rhombohedral PbScIn5Hf(BO3)8 (R3, No. 146) was studied in DFT-r2SCAN, where its crystal density equals 5.59 g/cc, its signed distance to the hull of all other phases (positive above) equals 13 meV atom⁻¹ and its E_coh equals 6.08 eV/atom.
hexagonal ThAl4 (P6/mmm, No. 191) was studied in DFT-r2SCAN, where its crystal density equals 4.83 g/cc, its E_coh equals 4.16 eV/atom and its electronic DOS g(EF) equals 0.197 per eV per atom.